First-principles data

DFT (r2SCAN) gives Nb$_{2}$Cu$_{3}$Zn [P6$_{3}$/mmc] an average volume per atom of 13.9 A^3/atom.